Calculated properties

Task: estimate the r²SCAN+rVV10//rev-vdW-DF2 result for the reaction N₂H₄* → 2 NH₂* on Ir(111) precovered with 1.9 (EtCp) per nm² (1.61 nm² surface supercell) (remark: not checked against measurements).
Answer: ΔrE for separately adsorbed species -1.16 eV

Task: estimate the r²SCAN+rVV10 result for NO on the wurtzite ZnO (101̄0) surface, bare (molecularly adsorbed at 0.75 per nm²).
Answer: shortest adsorbate–surface N–Zn distance 2.21 Å and largest change in N-O bond length on adsorption 0.004 Å

Task: estimate the harmonic transition-state theory on RPBE//rev-vdW-DF2 result for the reaction Ni(iPr-dad)* → Ni* + iPr-dad* on Al-terminated Ni2Al3(10-11) (iPr-dad: 1,4-diisopropyl-1,4-diazabutadiene) (remark: the barrier may be far too high, as the top wasn't joined to the reactant; no saddle, as the path falls straight to the products).
Answer: 200 °C forward rate constant, log10(k/s⁻¹) 7.6, 300 °C forward rate constant, log10(k/s⁻¹) 8.6 and 400 °C forward rate constant, log10(k/s⁻¹) 9.3

Task: estimate the DFT-r2SCAN result for diffusion of the interstitial F along the (211) twin boundary in C11b MoSi2 (remark: not checked against measurements; some host atoms leave their sites in the lowest form).
Answer: diffusion barrier along [12̄0] 1.21 eV, diffusion barrier along [215̄] 1.21 eV, lowest activation energy for migration along the boundary minus that in the bulk 0.74 eV and migration barrier in the easiest direction minus the bulk's, plus the segregation energy -2.15 eV